Relaxed structures from a DFT study of a Si vacancy near the interface of SiO2 on Si0.75Ge0.25(110) strained to Si

They can include metastable forms and reference structures, such as a clean host or a free molecule. Learned potentials proposed many of the starting structures, and made any amorphous part.

A periodic cell (Ge24H6O73Si127, charge -1, net moment 1 μB), relaxed in r2SCAN:
230
Lattice="10.8886 0 0 0 11.5491 0 -0.1192 0.8476 31.2664" pbc="T T T"
Si 1.516 0.315 0.604
Si 1.503 4.072 0.555
Si 1.472 7.893 0.617
Si 7.943 2.154 0.655
Si 2.855 6.014 0.679
Si 7.979 6.074 0.656
Si 2.744 9.871 0.684
Si 2.906 2.198 0.794
Si 6.697 4.129 0.847
Si 6.734 8.038 0.839
Si 8.101 9.94 0.795
Si 6.646 0.209 0.862
Si 0.024 0.29 2.484
Si 9.515 2.187 2.451
Si 0.027 4.108 2.453
Si 9.518 6.018 2.461
Ge 0.039 7.943 2.545
Si 9.56 9.913 2.608
Si 4.035 6.044 2.698
Si 4 9.894 2.676
Si 5.361 0.233 2.781
Si 4.066 2.169 2.79
Ge 5.407 4.118 2.805
Ge 5.409 7.99 2.776
Si 8.179 2.18 4.449
Si 1.257 0.258 4.52
Si 1.305 4.147 4.471
Si 8.222 6.034 4.478
Si 6.809 0.274 4.6
Ge 2.628 2.186 4.632
Si 6.879 4.119 4.638
Si 2.682 6.037 4.58
Si 1.317 7.933 4.584
Si 6.846 7.935 4.642
Ge 2.66 9.89 4.616
Ge 8.208 9.89 4.585
Si 9.521 6.075 6.442
Si -0.013 0.233 6.488
Si 5.479 0.242 6.532
Ge 9.49 2.157 6.455
Ge 0.002 4.136 6.469
Si 5.493 4.131 6.528
Si 4.106 6.028 6.461
Si -0.002 7.967 6.522
Si 5.454 7.959 6.526
Si 4.104 9.886 6.534
Ge 4.103 2.193 6.558
Si 9.54 9.877 6.556
Si 6.819 0.248 8.449
Ge 1.375 0.254 8.447
Si 8.147 2.173 8.434
Si 1.369 4.089 8.441
Ge 2.745 6.036 8.416
Ge 8.147 6.046 8.39
Si 1.371 7.985 8.439
Si 2.737 2.203 8.492
Si 6.798 4.086 8.462
Si 6.775 7.993 8.462
Si 2.771 9.864 8.475
Si 8.168 9.884 8.462
Si 9.518 2.165 10.35
Si 4.058 2.171 10.41
Si 0.009 4.061 10.355
Ge 5.45 4.111 10.43
Ge 9.578 6.045 10.352
Si 4.115 6.074 10.351
Si 0.036 8.013 10.379
Si 5.465 7.978 10.403
Si 4.074 9.861 10.442
Si 9.535 9.887 10.376
Si -0.01 11.796 10.41
Ge 5.465 11.798 10.411
Ge 2.656 6.049 12.207
Si 2.696 2.128 12.303
Si 8.194 2.194 12.292
Si 1.367 4.053 12.265
Si 1.335 8.021 12.339
Si 6.805 7.98 12.326
Si 6.835 4.082 12.374
Ge 8.201 6.036 12.35
Si 2.742 9.891 12.391
Ge 8.223 9.883 12.374
Si 1.331 11.769 12.358
Si 6.842 11.827 12.369
Ge 4.08 6.039 14.128
Si 4.064 2.144 14.187
Si 5.414 4.053 14.229
Si 9.666 6.013 14.234
Si 5.453 7.971 14.22
Ge 9.548 2.272 14.257
Si 0.157 4.141 14.256
Si 0.067 7.956 14.32
Si 5.462 11.814 14.265
Si 9.511 9.799 14.408
Si 4.088 9.909 14.356
Ge -0.009 11.788 14.382
Si 1.622 4.175 16.147
Ge 8.186 5.812 16.061
Si 2.894 2.208 16.207
Ge 8.107 2.259 16.211
Si 2.995 6.102 16.236
Si 6.676 7.687 16.185
Si 6.843 11.725 16.167
Ge 1.469 7.993 16.304
Si 8.007 9.706 16.267
Si 2.734 10.019 16.344
Si 6.339 4.041 16.383
Si 1.362 11.945 16.366
Si 5.184 6.093 17.217
Si 4.753 2.525 17.659
Si 9.621 6.026 17.945
Si 9.578 2.508 18.122
Si 0.315 4.282 18.061
Si 10.781 8.04 18.134
Si 9.426 9.978 18.111
Si 5.561 11.894 18.109
Si 10.731 11.949 18.25
Si 3.908 10.272 18.385
H 4.221 3.172 18.891
O 8.407 3.041 19.197
O 8.627 5.763 19.257
O 1.355 4.449 19.365
O 6.542 11.706 19.434
Si 5.302 5.805 19.496
O 8.613 10.023 19.561
O 3.004 10.742 19.701
O 0.594 11.737 19.715
Si 7.989 4.432 19.92
O 6.381 4.652 19.97
O 3.824 5.385 20.01
O 5.766 7.227 20.142
Si 2.27 5.273 20.419
Si 0.569 7.912 20.357
Si 7.437 10.76 20.378
O 1.685 6.756 20.644
Si 1.636 10.839 20.566
O 1.115 9.348 20.891
O 6.61 9.567 21.108
H 10.263 7.598 21.165
O 8.636 4.296 21.386
Si 5.965 8.129 21.441
O 8.042 11.77 21.499
O 2.269 4.471 21.832
O 1.782 11.52 22.024
O 4.529 8.407 22.141
O 4.84 4.018 22.544
O 6.83 7.262 22.525
O 3.069 2.088 22.693
O 6.582 2.077 22.835
Si 3.264 3.689 22.811
Si 7.645 0.864 22.921
Si 8.771 4.727 22.912
O 9.153 6.304 23.084
Si 1.997 1.01 23.231
Si 6.053 3.463 23.476
O 9.934 3.842 23.581
O 7.319 4.461 23.606
Si 8.024 7.345 23.615
O 8.974 1.366 23.674
O 0.646 1.77 23.69
Si 4.372 8.436 23.741
O 8.319 8.947 23.771
O 6.936 11.259 23.782
O 3.075 9.293 24.131
Si 10.132 2.357 24.191
O 4.129 6.919 24.282
O 2.938 4.064 24.362
O 5.714 9.075 24.409
H 0.233 9.689 24.439
Si 7.142 9.839 24.487
O 2.551 11.785 24.546
O 5.403 3.3 24.969
Si 2.301 10.294 25.134
O 7.766 6.864 25.15
O 0.724 9.938 25.225
Si 3.983 3.807 25.581
O 10.027 2.49 25.807
Si 3.617 6.688 25.804
O 2.007 6.862 25.892
O 7.551 10.116 26.024
O 10.275 7.11 26.118
O 4.105 5.238 26.342
Si 8.799 6.463 26.334
O 9.011 4.86 26.371
H 6.425 0.788 26.618
O 3.41 2.67 26.561
O 2.88 10.123 26.639
O 4.306 7.867 26.655
Si 0.784 7.029 26.93
Si 9.423 3.418 26.981
Si 6.693 10.983 27.104
Si 4.035 9.278 27.393
O 5.328 10.208 27.389
O 8.098 2.776 27.659
O 8.174 7.053 27.695
O 1.415 1.325 27.752
Si 2.691 2.294 27.945
O 0.812 5.788 27.949
O 0.997 8.32 27.864
O 10.475 3.562 28.206
O 7.492 11.024 28.506
O 9.905 12.082 28.542
O 2.183 3.657 28.666
O 9.676 9.485 28.695
Si 0.78 4.453 28.825
O 3.728 1.482 28.891
O 7.388 4.953 28.942
O 3.783 8.837 28.933
Si 0.583 12.149 28.933
Si 7.438 3.354 29.018
Si 7.433 6.551 29.029
Si 0.351 9.207 29.031
O 5.911 2.859 29.094
O 5.923 7.143 29.093
O 1.128 10.631 29.1
Si 8.962 10.884 29.103
Si 4.798 2.074 29.947
Si 4.763 7.958 29.886
O 8.304 2.902 30.322
O 8.33 6.978 30.319
O 0.725 1.357 30.36
O 0.545 4.805 30.386
O 0.475 8.532 30.494
O 3.821 6.914 30.688
O 8.921 10.951 30.713
O 5.524 0.914 30.801
H 3.572 10.741 30.814
O 4 3.077 30.929
O 5.52 8.99 30.869
H 5.623 5.018 30.981

A periodic cell (Ge24H6O73Si127, charge -1, net moment 1 μB), relaxed in r2SCAN:
230
Lattice="10.8886 0 0 0 11.5491 0 -0.1192 0.8476 31.2664" pbc="T T T"
Si 1.514 0.315 0.603
Si 1.504 4.07 0.568
Si 1.476 7.894 0.616
Si 7.941 2.156 0.662
Si 2.854 6.013 0.687
Si 7.977 6.075 0.662
Si 2.745 9.874 0.684
Si 2.905 2.197 0.806
Si 6.694 4.131 0.846
Si 6.731 8.04 0.84
Si 8.098 9.942 0.799
Si 6.644 0.212 0.871
Si 0.021 0.297 2.481
Si 9.514 2.195 2.455
Si 0.025 4.116 2.461
Si 9.518 6.027 2.463
Ge 0.038 7.953 2.543
Si 9.557 9.921 2.611
Si 4.032 6.053 2.704
Si 3.998 9.904 2.677
Si 5.36 0.24 2.789
Si 4.065 2.176 2.8
Ge 5.402 4.126 2.8
Ge 5.407 7.999 2.778
Si 8.175 2.194 4.45
Si 1.255 0.272 4.516
Si 1.304 4.161 4.478
Si 8.22 6.05 4.476
Si 6.807 0.288 4.608
Ge 2.625 2.2 4.643
Si 6.876 4.134 4.627
Si 2.678 6.053 4.586
Si 1.315 7.95 4.583
Si 6.843 7.95 4.645
Ge 2.66 9.906 4.617
Ge 8.205 9.905 4.589
Si 9.521 6.099 6.436
Si -0.017 0.255 6.48
Si 5.479 0.265 6.542
Ge 9.488 2.178 6.453
Ge -0.001 4.157 6.473
Si 5.491 4.154 6.513
Si 4.104 6.052 6.463
Si -0.006 7.993 6.518
Si 5.453 7.981 6.53
Si 4.105 9.909 6.535
Ge 4.102 2.216 6.571
Si 9.536 9.9 6.56
Ge 1.371 0.283 8.433
Si 8.148 2.202 8.433
Si 1.366 4.117 8.446
Si 6.802 4.117 8.434
Ge 2.735 6.068 8.414
Ge 8.148 6.08 8.381
Si 1.366 8.02 8.434
Si 6.821 0.278 8.459
Si 2.734 2.231 8.507
Si 6.772 8.026 8.47
Si 2.768 9.897 8.472
Si 8.171 9.915 8.472
Si 9.522 2.199 10.347
Si 4.102 6.113 10.346
Ge 9.587 6.087 10.336
Si 0 0.287 10.398
Ge 5.465 0.284 10.423
Si 4.061 2.209 10.427
Si 0.012 4.094 10.364
Ge 5.436 4.152 10.375
Si 5.451 8.016 10.407
Si 0.042 8.055 10.379
Si 4.069 9.904 10.438
Si 9.539 9.928 10.384
Ge 2.659 6.087 12.218
Si 8.168 2.236 12.269
Si 1.371 4.087 12.278
Si 6.826 4.128 12.294
Ge 8.187 6.087 12.314
Si 6.776 8.02 12.335
Si 1.358 8.076 12.327
Si 1.343 11.837 12.34
Si 2.733 2.183 12.352
Ge 8.211 9.902 12.375
Si 2.747 9.953 12.39
Si 6.836 11.857 12.386
Ge 4.101 6.088 14.129
Ge 9.5 2.324 14.238
Si 5.463 4.132 14.173
Si 9.709 6.094 14.151
Si 4.112 2.212 14.259
Si 0.13 4.176 14.252
Si 0.111 8.019 14.314
Si 5.456 8.028 14.262
Ge 10.805 11.829 14.296
Si 5.467 11.856 14.3
Si 9.504 9.83 14.405
Si 4.08 9.959 14.372
Ge 8.283 6.039 15.989
Si 1.576 4.202 16.146
Si 2.76 2.195 16.179
Si 6.654 4.309 16.152
Si 3.038 6.052 16.243
Si 6.66 7.785 16.247
Si 6.859 11.803 16.196
Ge 8.122 2.314 16.256
Ge 1.516 7.964 16.32
Si 8.046 9.788 16.278
Si 2.675 10.061 16.32
Si 1.248 11.937 16.254
Si 5.265 5.987 17.201
Si 9.621 6.015 17.94
Si 0.294 4.268 18.072
Si -0.069 8.01 18.137
Si 9.474 9.947 18.124
Si 3.862 1.653 18.168
Si 9.606 2.469 18.161
Si 5.695 11.751 18.204
Si 10.764 11.909 18.25
Si 3.603 10.838 18.351
O 8.545 5.713 19.173
O 8.443 2.971 19.253
H 3.39 2.296 19.425
O 1.307 4.437 19.39
Si 5.323 5.683 19.485
O 6.687 11.618 19.497
O 8.714 9.915 19.611
O 0.696 11.671 19.68
O 2.991 10.399 19.832
Si 7.999 4.381 19.917
O 3.834 5.207 19.916
O 6.389 4.545 20.006
O 5.713 7.117 20.161
Si 2.297 5.232 20.396
Si 0.588 7.822 20.361
Si 7.541 10.634 20.444
O 1.818 6.763 20.583
Si 1.601 10.714 20.624
O 0.945 9.283 20.993
H 10.315 7.329 21.128
O 6.66 9.442 21.098
O 8.704 4.337 21.362
Si 5.962 8.03 21.446
O 8.118 11.634 21.585
O 2.286 4.473 21.833
O 4.54 8.363 22.147
O 1.751 11.445 22.057
O 4.842 3.941 22.521
O 6.824 7.172 22.536
O 3.025 2.049 22.65
O 6.601 2.009 22.806
Si 3.262 3.644 22.794
Si 8.789 4.693 22.909
Si 7.656 0.792 22.96
O 9.163 6.265 23.128
Si 1.983 0.965 23.235
Si 6.062 3.396 23.448
O 9.933 3.786 23.579
O 7.325 4.399 23.564
Si 8.011 7.292 23.632
O 8.957 1.318 23.741
O 0.633 1.712 23.71
Si 4.365 8.395 23.744
O 8.296 8.897 23.77
O 6.907 11.212 23.82
O 3.074 9.265 24.12
Si 10.128 2.314 24.219
O 2.95 4.005 24.35
O 4.107 6.88 24.281
O 5.705 9.018 24.429
H 0.259 9.648 24.416
Si 7.13 9.783 24.508
O 2.577 11.764 24.547
O 5.418 3.247 24.946
Si 2.31 10.271 25.127
O 7.745 6.823 25.169
O 0.729 9.931 25.204
Si 4.001 3.761 25.567
O 10.039 2.472 25.831
Si 3.611 6.646 25.808
O 2.001 6.813 25.907
O 7.553 10.055 26.041
O 10.269 7.091 26.115
O 4.118 5.194 26.324
Si 8.796 6.439 26.345
O 9.016 4.838 26.382
H 6.433 0.739 26.605
O 3.43 2.635 26.56
O 2.887 10.091 26.631
O 4.298 7.826 26.659
Si 0.774 7.01 26.936
Si 9.424 3.399 27
Si 6.697 10.941 27.11
Si 4.034 9.242 27.393
O 5.33 10.168 27.396
O 1.416 1.318 27.748
O 8.094 2.759 27.669
O 8.18 7.04 27.704
Si 2.694 2.284 27.943
O 0.993 8.314 27.851
O 0.781 5.785 27.972
O 10.471 3.543 28.227
O 7.493 11.003 28.511
O 9.905 12.072 28.543
O 2.185 3.658 28.644
O 9.679 9.475 28.701
Si 0.778 4.44 28.835
O 3.72 1.478 28.905
O 7.392 4.943 28.945
O 3.775 8.81 28.934
Si 0.585 12.142 28.931
Si 7.434 3.345 29.026
Si 7.435 6.541 29.036
Si 0.357 9.199 29.026
O 5.904 2.855 29.1
O 5.925 7.132 29.098
O 1.132 10.624 29.092
Si 8.965 10.873 29.108
Si 4.764 7.945 29.893
Si 4.791 2.074 29.957
O 8.3 2.895 30.329
O 8.331 6.973 30.324
O 0.73 1.354 30.355
O 0.553 4.787 30.397
O 0.487 8.524 30.488
O 3.827 6.902 30.701
O 8.922 10.947 30.718
O 5.518 0.916 30.813
H 3.571 10.749 30.812
O 3.995 3.081 30.936
O 5.519 8.987 30.866
H 5.629 5.018 30.973

A periodic cell (Ge24H6O73Si127, charge -2), relaxed in r2SCAN:
230
Lattice="10.8886 0 0 0 11.5491 0 -0.1192 0.8476 31.2664" pbc="T T T"
Si 1.5 0.305 0.612
Si 1.492 4.06 0.578
Si 1.461 7.884 0.625
Si 7.925 2.146 0.671
Si 2.84 6.003 0.696
Si 7.962 6.062 0.67
Si 2.731 9.863 0.693
Si 2.891 2.186 0.814
Si 6.717 8.029 0.846
Si 8.084 9.931 0.808
Si 6.629 0.2 0.876
Si 6.675 4.119 0.853
Si 0.007 0.285 2.486
Si 9.499 2.184 2.458
Si 0.009 4.103 2.467
Si 9.503 6.016 2.468
Ge 0.023 7.941 2.55
Si 9.542 9.911 2.616
Si 4.017 6.044 2.711
Si 3.985 9.893 2.682
Si 5.347 0.229 2.795
Si 4.049 2.164 2.805
Ge 5.385 4.114 2.809
Ge 5.393 7.988 2.784
Si 1.244 0.264 4.515
Si 8.165 2.186 4.455
Si 1.294 4.154 4.482
Si 8.208 6.043 4.484
Si 6.799 0.282 4.61
Si 6.868 4.128 4.632
Si 2.665 6.044 4.595
Si 1.302 7.94 4.586
Si 6.832 7.943 4.648
Ge 2.647 9.896 4.623
Ge 8.195 9.897 4.597
Ge 2.613 2.191 4.651
Si 9.515 6.099 6.438
Si -0.021 0.254 6.483
Si 5.478 0.263 6.549
Ge 9.485 2.18 6.457
Ge -0.005 4.159 6.482
Si 5.489 4.158 6.52
Si 4.101 6.055 6.464
Si -0.012 7.989 6.522
Si 5.448 7.98 6.536
Si 4.103 9.912 6.54
Ge 4.104 2.22 6.574
Si 9.534 9.901 6.567
Ge 1.372 0.291 8.431
Si 8.149 2.209 8.44
Si 1.369 4.127 8.447
Si 6.804 4.125 8.434
Ge 2.737 6.079 8.418
Ge 8.146 6.088 8.387
Si 1.366 8.032 8.434
Si 6.823 0.283 8.461
Si 2.736 2.24 8.51
Si 6.771 8.04 8.47
Si 2.769 9.906 8.477
Si 8.174 9.922 8.48
Si 9.532 2.209 10.348
Si 4.112 6.128 10.348
Ge 9.6 6.1 10.337
Si 0.008 0.296 10.4
Ge 5.471 0.292 10.425
Si 4.069 2.22 10.424
Si 0.019 4.103 10.367
Ge 5.438 4.162 10.373
Si 5.458 8.031 10.411
Si 0.051 8.067 10.384
Si 4.075 9.915 10.434
Si 9.55 9.939 10.384
Ge 2.67 6.098 12.223
Si 8.173 2.246 12.267
Si 1.381 4.098 12.278
Si 6.833 4.141 12.29
Ge 8.195 6.101 12.315
Si 6.782 8.035 12.333
Si 1.367 8.088 12.327
Si 1.355 11.852 12.335
Si 2.746 2.192 12.353
Ge 8.221 9.914 12.377
Si 2.757 9.963 12.388
Si 6.842 11.871 12.386
Ge 4.119 6.1 14.129
Ge 9.513 2.335 14.231
Si 5.477 4.144 14.171
Si 9.719 6.11 14.151
Si 4.127 2.224 14.26
Si 0.136 4.19 14.251
Si 0.123 8.035 14.314
Si 5.471 8.04 14.267
Ge 10.817 11.844 14.292
Si 5.48 11.866 14.306
Si 9.52 9.845 14.409
Si 4.091 9.97 14.376
Ge 8.296 6.051 15.991
Si 1.58 4.214 16.137
Si 6.667 4.321 16.145
Si 2.768 2.207 16.178
Si 3.045 6.057 16.238
Si 6.674 7.802 16.249
Si 6.874 11.811 16.2
Ge 8.141 2.319 16.253
Ge 1.53 7.978 16.315
Si 8.068 9.799 16.278
Si 2.69 10.076 16.323
Si 1.257 11.948 16.254
Si 5.274 5.991 17.185
Si 9.639 6.024 17.939
Si 0.305 4.276 18.064
Si -0.054 8.021 18.131
Si 9.49 9.958 18.12
Si 3.869 1.655 18.162
Si 9.623 2.475 18.156
Si 5.703 11.758 18.202
Si 10.776 11.918 18.249
Si 3.612 10.847 18.354
O 8.565 5.721 19.18
O 8.459 2.977 19.253
H 3.421 2.31 19.423
O 1.324 4.44 19.384
Si 5.335 5.688 19.467
O 6.692 11.618 19.503
O 8.725 9.914 19.611
O 0.704 11.677 19.688
O 3.003 10.406 19.843
Si 8.011 4.387 19.91
O 3.85 5.218 19.923
O 6.401 4.551 20
O 5.729 7.12 20.153
Si 2.309 5.237 20.387
Si 0.596 7.827 20.352
Si 7.551 10.632 20.438
O 1.825 6.765 20.586
Si 1.607 10.715 20.624
O 0.955 9.283 21
H 10.324 7.334 21.123
O 6.674 9.441 21.106
O 8.702 4.335 21.365
Si 5.975 8.028 21.439
O 8.126 11.629 21.589
O 2.294 4.475 21.827
O 4.552 8.354 22.145
O 1.749 11.44 22.066
O 4.847 3.933 22.523
O 6.833 7.166 22.535
O 3.023 2.048 22.652
O 6.603 1.999 22.817
Si 3.263 3.643 22.788
Si 8.789 4.685 22.91
Si 7.66 0.782 22.961
O 9.168 6.255 23.14
Si 1.984 0.962 23.238
Si 6.064 3.388 23.453
O 9.932 3.775 23.581
O 7.326 4.39 23.571
Si 8.014 7.284 23.634
O 8.959 1.307 23.748
O 0.635 1.707 23.725
Si 4.372 8.386 23.739
O 8.303 8.888 23.776
O 6.91 11.201 23.822
O 3.085 9.264 24.115
Si 10.127 2.306 24.225
O 2.949 4.005 24.345
O 4.102 6.874 24.278
O 5.711 9.004 24.43
H 0.275 9.65 24.383
Si 7.133 9.773 24.51
O 2.584 11.762 24.549
O 5.413 3.241 24.95
Si 2.315 10.266 25.12
O 7.738 6.815 25.171
O 0.733 9.924 25.18
Si 3.994 3.755 25.566
O 10.031 2.466 25.837
Si 3.603 6.64 25.805
O 1.992 6.809 25.904
O 7.553 10.046 26.044
O 10.259 7.08 26.12
O 4.109 5.189 26.323
O 9.004 4.829 26.386
Si 8.785 6.431 26.35
H 6.429 0.729 26.602
O 3.416 2.63 26.556
O 2.88 10.081 26.627
O 4.291 7.819 26.655
Si 0.767 7.002 26.937
Si 9.413 3.391 27.007
Si 6.693 10.931 27.11
Si 4.027 9.233 27.393
O 5.323 10.16 27.388
O 1.404 1.31 27.747
O 8.084 2.749 27.674
O 8.166 7.032 27.708
Si 2.684 2.275 27.942
O 0.983 8.307 27.85
O 0.778 5.774 27.969
O 10.462 3.539 28.231
O 7.485 10.995 28.511
O 9.895 12.062 28.546
O 2.176 3.65 28.64
O 9.671 9.467 28.701
Si 0.771 4.433 28.84
O 3.714 1.467 28.896
O 7.376 4.933 28.936
O 3.768 8.802 28.931
Si 0.576 12.133 28.934
Si 7.42 3.335 29.032
Si 7.419 6.53 29.041
Si 0.348 9.19 29.029
O 5.89 2.845 29.099
O 5.907 7.119 29.095
O 1.124 10.615 29.085
Si 8.955 10.864 29.116
Si 4.75 7.934 29.897
Si 4.778 2.062 29.959
O 8.286 2.888 30.333
O 8.314 6.96 30.327
O 0.724 1.344 30.355
O 0.547 4.781 30.398
O 0.48 8.514 30.487
O 3.807 6.896 30.7
O 8.908 10.935 30.722
O 5.506 0.904 30.81
H 3.549 10.738 30.814
O 3.975 3.067 30.932
O 5.51 8.975 30.864
H 5.615 5.006 30.975

A periodic cell (Ge24H6O73Si127, charge +1, net moment 1 μB), relaxed in HSE06:
230
Lattice="10.8886 0 0 0 11.5491 0 -0.1192 0.8476 31.2664" pbc="T T T"
Si 1.516 0.304 0.615
Si 1.508 4.064 0.561
Si 7.985 6.076 0.647
Si 1.48 7.89 0.644
Si 7.945 2.165 0.674
Si 2.862 6.013 0.671
Si 2.748 9.868 0.703
Si 2.904 2.189 0.812
Si 6.734 8.035 0.843
Si 8.088 9.942 0.805
Si 6.652 0.22 0.895
Si 6.699 4.138 0.851
Si 0.024 0.299 2.493
Si 9.523 2.2 2.462
Si 0.032 4.121 2.461
Si 9.52 6.026 2.463
Ge 0.041 7.949 2.566
Si 9.567 9.922 2.606
Si 4.035 6.048 2.699
Si 4.008 9.901 2.689
Si 5.361 0.242 2.806
Si 4.07 2.175 2.805
Ge 5.41 4.127 2.808
Ge 5.41 7.991 2.786
Si 8.182 2.196 4.45
Si 1.261 0.272 4.521
Si 1.311 4.168 4.476
Si 8.228 6.049 4.476
Si 6.816 0.291 4.615
Ge 2.627 2.203 4.644
Si 6.887 4.135 4.632
Si 2.687 6.054 4.587
Si 1.325 7.949 4.6
Si 6.854 7.947 4.649
Ge 2.666 9.906 4.624
Ge 8.211 9.905 4.583
Ge 9.499 2.178 6.449
Si 9.533 6.101 6.434
Si -0.011 0.251 6.483
Si 5.487 0.266 6.544
Ge 0.008 4.16 6.473
Si 5.499 4.156 6.511
Si 4.115 6.054 6.464
Si 0.003 7.992 6.532
Si 5.462 7.983 6.533
Si 4.117 9.909 6.535
Ge 4.11 2.217 6.567
Si 9.545 9.898 6.555
Ge 1.386 0.28 8.433
Si 8.159 2.203 8.427
Si 1.376 4.119 8.446
Si 6.817 4.118 8.424
Ge 2.749 6.067 8.422
Ge 8.155 6.084 8.377
Si 1.377 8.016 8.446
Si 6.832 0.28 8.457
Si 2.741 2.232 8.504
Si 6.785 8.029 8.47
Si 2.777 9.89 8.466
Si 8.18 9.916 8.463
Si 9.537 2.201 10.335
Ge 9.592 6.092 10.338
Si 0.007 0.29 10.396
Si 4.069 2.216 10.42
Si 0.021 4.104 10.361
Ge 5.457 4.148 10.365
Si 4.123 6.111 10.357
Si 5.468 8.015 10.409
Si 0.055 8.054 10.394
Si 4.077 9.891 10.428
Si 9.551 9.926 10.374
Ge 5.464 11.828 10.415
Ge 2.693 6.103 12.247
Si 2.729 2.22 12.333
Si 8.188 2.207 12.253
Si 1.37 4.124 12.28
Si 6.854 4.11 12.275
Ge 8.188 6.085 12.319
Si 6.788 8.019 12.348
Si 1.383 11.852 12.319
Si 1.36 8.068 12.359
Si 2.749 9.949 12.372
Ge 8.237 9.903 12.372
Si 6.841 11.847 12.372
Si 5.479 4.124 14.135
Si 4.087 2.229 14.242
Ge 9.538 2.299 14.209
Si 0.086 4.186 14.23
Ge 4.122 6.081 14.188
Si 9.641 6.099 14.205
Si 5.442 8.057 14.278
Si 4.084 9.98 14.333
Ge 0.036 11.844 14.309
Si 5.459 11.894 14.275
Si 0.125 7.973 14.364
Si 9.594 9.87 14.363
Si 1.467 4.098 16.137
Si 6.712 4.295 16.083
Ge 8.212 6.12 16.085
Si 6.838 8.061 16.13
Si 2.8 2.173 16.209
Ge 8.175 2.373 16.211
Si 8.129 9.987 16.203
Si 6.83 11.936 16.178
Si 3.023 5.832 16.27
Si 2.655 9.902 16.258
Ge 1.484 7.811 16.432
Si 1.32 11.896 16.356
Si 4.899 4.813 17.499
Si 9.555 6.011 18.031
Si 5.554 0.607 18.125
Si 4.213 2.587 18.054
Si 0.273 4.286 18.128
Si 9.429 10.007 18.128
Si 3.65 10.805 18.139
Si 9.566 2.508 18.177
Si 10.729 8.016 18.227
Si 10.732 11.952 18.27
O 8.345 2.943 19.223
O 8.498 5.658 19.25
H 3.364 2.514 19.277
O 1.327 4.47 19.401
O 8.512 10.075 19.492
O 6.349 11.64 19.452
Si 5.276 5.563 19.643
O 3 10.809 19.606
O 0.623 11.784 19.715
Si 7.984 4.321 20.01
O 5.739 7.078 20.033
O 6.387 4.505 20.23
O 3.764 5.356 20.174
Si 0.552 7.926 20.446
Si 7.316 10.71 20.365
Si 2.199 5.245 20.537
Si 1.648 10.873 20.565
O 1.604 6.726 20.728
O 1.218 9.356 20.805
O 6.521 9.442 20.974
H 10.262 7.743 21.309
O 8.794 4.197 21.38
Si 5.943 7.983 21.363
O 7.9 11.714 21.481
O 2.175 4.427 21.925
O 1.832 11.523 22.001
O 4.515 8.222 22.084
O 6.871 7.166 22.42
O 4.778 3.981 22.579
O 3.019 2.069 22.746
Si 7.574 0.809 22.932
O 6.499 2.01 22.857
Si 3.211 3.661 22.89
Si 8.802 4.649 22.917
O 9.166 6.232 23.036
Si 1.971 0.966 23.269
Si 6.016 3.423 23.48
O 7.308 4.396 23.51
O 8.921 1.334 23.621
O 9.931 3.778 23.641
Si 8.031 7.269 23.561
O 0.594 1.671 23.709
Si 4.357 8.333 23.691
O 8.298 8.871 23.7
O 6.912 11.181 23.787
O 3.088 9.236 24.052
Si 10.088 2.273 24.216
O 4.091 6.845 24.285
O 5.719 8.962 24.306
O 2.919 4.03 24.438
Si 7.129 9.741 24.45
O 2.551 11.717 24.543
O 5.41 3.302 24.988
O 0.69 10 24.963
O 7.809 6.794 25.104
H 0.26 9.155 25.092
Si 2.285 10.208 25.069
Si 3.994 3.781 25.635
O 9.957 2.396 25.824
Si 3.636 6.658 25.833
O 2.03 6.856 25.959
O 7.524 9.982 25.99
O 10.302 7.081 26.125
Si 8.819 6.417 26.32
O 9.046 4.819 26.367
O 4.118 5.214 26.382
H 6.567 0.745 26.525
O 3.44 2.634 26.606
O 4.376 7.841 26.628
O 2.834 9.984 26.575
Si 9.413 3.371 26.995
Si 0.791 6.976 26.984
Si 6.715 10.934 27.04
Si 4.056 9.256 27.344
O 5.276 10.278 27.275
O 8.082 2.77 27.686
O 8.175 7.008 27.669
O 1.429 1.281 27.783
O 0.964 8.279 27.903
Si 2.7 2.253 27.98
O 0.802 5.736 27.981
O 10.482 3.509 28.202
O 7.489 10.941 28.453
O 9.902 12.038 28.548
O 2.18 3.616 28.686
O 9.668 9.448 28.731
Si 0.774 4.395 28.848
O 3.735 1.46 28.936
O 3.837 8.844 28.893
Si 7.431 3.352 29.046
O 7.381 4.946 28.961
Si 7.444 6.541 29.023
Si 0.577 12.111 28.952
O 5.909 2.852 29.13
O 5.943 7.146 29.096
Si 0.338 9.178 29.07
O 1.12 10.595 29.122
Si 8.943 10.849 29.097
Si 4.78 7.962 29.876
Si 4.8 2.066 29.982
O 8.302 2.911 30.347
O 8.338 6.971 30.314
O 0.712 1.317 30.38
O 0.543 4.759 30.405
O 0.469 8.521 30.537
O 3.816 6.938 30.677
O 8.862 10.948 30.701
O 5.528 0.917 30.845
H 3.581 10.737 30.838
O 5.524 8.984 30.877
O 4.002 3.07 30.96
H 5.617 5.02 30.993
